DFT results

DFT-r2SCAN gives Pb substituting for In in In2GeSiO7 (space group Cm) (1 in 6) a substitution energy E_sub of 2.48 eV.